{"compound": "VSi2", "space_group": "P6222", "system": "randomly distributed V vacancies, 5.8 defects per 100 lattice sites, i.e. 17% of the V sublattice, static lattice, directionally averaged", "method": "PBEsol + Kubo-Greenwood", "remark": "not checked against measurements; the host has few or slow carriers, so it may be off severalfold", "residual electrical resistivity [μΩ cm]": 220, "concentration-normalised residual resistivity of the defects [μΩ cm per % of sites]": 38}